Crystal & Space group & Theory & Result & experiment \\
\hline
BaLa2FeS5 & #140 & r²SCAN & density 4.83 g/cm³; energy above competing phases -1 meV/atom; cohesive energy 5.35 eV/atom & - \\
rubidium manganese tribromide (RbMnBr3) & #221 & r2SCAN+U+rVV10 & density 4.16 g/cm³; energy above competing phases 22 meV/atom & RbMnBr3 (CsNiCl3 type, P63/mmc): density 3.98 g/cm³ (298 K, pycnometry) \\
vanadium(II) sulfide (VS) & #63 & r2SCAN+rVV10 & density 4.44 g/cm³; energy above competing phases 5 meV/atom; cohesive energy 5.34 eV/atom & VS (phase not stated): density 4.89 g/cm³ \\
ThOsI & #164 & r2SCAN+rVV10 & density 9.78 g/cm³; energy above competing phases 50 meV/atom; cohesive energy 6.27 eV/atom; states at Fermi level 0.54 per eV per atom & - \\
TaV3C4 & #139 & r²SCAN & density 8.29 g/cm³; energy above competing phases 97 meV/atom; cohesive energy 7.08 eV/atom; states at Fermi level 0.54 per eV per atom & - \\
divanadium nitride (V2N) & #58 & r²SCAN & density 6.22 g/cm³; energy above competing phases 12 meV/atom; cohesive energy 5.79 eV/atom; states at Fermi level 0.60 per eV per atom & V2N (P-31m): density 5.99 g/cm³ (specific gravity) \\
ScVAl4 & #216 & r²SCAN & density 3.42 g/cm³; energy above competing phases 136 meV/atom; cohesive energy 4.14 eV/atom; states at Fermi level 0.37 per eV per atom & - \\
La2SbI2 & #166 & r2SCAN+rVV10 & density 5.55 g/cm³; energy above competing phases -33 meV/atom; cohesive energy 4.48 eV/atom; states at Fermi level 0.36 per eV per atom & - \\
AgSbO3 & Im-3 & r²SCAN & density 7.70 g/cm³; energy above competing phases 104 meV/atom; cohesive energy 3.83 eV/atom; states at Fermi level 0.14 per eV per atom & - \\
As6O5Cl8 & #1 & r2SCAN+D4 & density 3.01 g/cm³; energy above competing phases 30 meV/atom & - \\
Ni5VO8 & F-43m & r2SCAN+U & density 5.57 g/cm³ & - \\
Mg4Ni2PtO8 & #12 & r2SCAN+U & density 5.93 g/cm³ & - \\
LiBePS4 & #82 & PBE & density 2.13 g/cm³; cohesive energy 3.73 eV/atom & - \\
Ba2CuO2Cl & R-3m & PBE & density 4.40 g/cm³; energy above competing phases -69 meV/atom; cohesive energy 4.65 eV/atom & - \\
RbLuF4 & #11 & PBEsol & density 6.53 g/cm³ & - \\
Er4Rh7In6 & #229 & PBE & density 10.27 g/cm³; states at Fermi level 0.63 per eV per atom & - \\